{"formula": "monoclinic ZrO2", "sg": "P21/c", "case": "F on O's site next to Nb on Zr's site, charge +1, spin 1/2, on the O site with 3 Zr at a mean 2.09 Å, about C1 symmetry, nucleus: F with 2 Zr at 2.15 to 2.28 Å and 1 Nb at 2.23 Å, part of the defect, 2.23 Å from the atom with the most spin", "xc": "PBEsol on HSE06 geometries", "remark": "in a test radical the isotropic part was over 25% off the all-electron value", "isotropic ¹⁹F hyperfine coupling constant [MHz]": -1.94, "¹⁹F dipolar hyperfine coupling T (A∥ = A_iso + 2T) [MHz]": 22.7}
{"formula": "theta-Al2O3", "case": "nearest-neighbor F_O–Mg_Al pair, charge +1, spin 1/2, on the O site with 3 Al at a mean 1.83 Å and the Al site with 6 O at a mean 1.93 Å, about C1 symmetry, nucleus: F with 2 Al at 1.78 to 2.09 Å and 1 Mg at 2.13 Å, part of the defect, 3.11 Å from the atom with the most spin", "xc": "r2SCAN on HSE06 geometries", "remark": "HSE06, which gave the structure, may spread the hole too far; in a test radical the isotropic part was over 25% off the all-electron value", "isotropic ¹⁹F hyperfine coupling constant [MHz]": -3.26, "¹⁹F dipolar hyperfine coupling T (A∥ = A_iso + 2T) [MHz]": 0.93}
{"formula": "rutile TiO2", "sg": "P42/mnm", "case": "Al on Ti's site next to F on O's site, charge +1, spin 1/2, about C1 symmetry, nucleus: F with 1 Al at 1.92 Å and 2 Ti at 2.16 to 2.21 Å, part of the defect, 2.78 Å from the atom with the most spin", "xc": "r2SCAN on HSE06 geometries", "remark": "in a test radical the isotropic part was over 25% off the all-electron value", "isotropic ¹⁹F hyperfine coupling constant [MHz]": -8.94, "¹⁹F dipolar hyperfine coupling T (A∥ = A_iso + 2T) [MHz]": 0.81}
{"formula": "monoclinic HfO2", "sg": "P2_1/c", "case": "nearest-neighbor F_O–Y_Hf pair, charge +1, spin 1/2, on the O site with 3 Hf at a mean 2.08 Å, about C1 symmetry, nucleus: F with 2 Hf at 2.11 to 2.26 Å and 1 Y at 2.23 Å, part of the defect, 2.82 Å from the atom with the most spin", "xc": "DD-PBE0 on HSE06 geometries", "isotropic ¹⁹F hyperfine coupling constant [MHz]": 0.69, "¹⁹F dipolar hyperfine coupling T (A∥ = A_iso + 2T) [MHz]": 4.60, "net spin within the atom's Voronoi cell [electrons]": 0.001}
{"formula": "wurtzite GaN", "case": "nearest-neighbor F_N–F_N pair, charge +1, spin 1/2, about C1 symmetry, nucleus: F with 2 Ga at 1.88 to 2.11 Å, part of the defect, 2.91 Å from the atom with the most spin", "xc": "PBEsol on HSE06 geometries", "remark": "this charge is never the stable one; in a test radical the isotropic part was over 25% off the all-electron value", "isotropic ¹⁹F hyperfine coupling constant [MHz]": 72.0, "¹⁹F dipolar hyperfine coupling T (A∥ = A_iso + 2T) [MHz]": 27.0}